* (010) B2NAs surface (Cm, #8), film thickness 5.6 Å: DFT-PBE ionization energy 5.42 eV
* In2GaAlN4 (I-4, #82), neutral In-on-Ga antisite defect, relative to the pure elements, supercell of 32 atoms: DFT-PBEsol defect formation energy 1.44 eV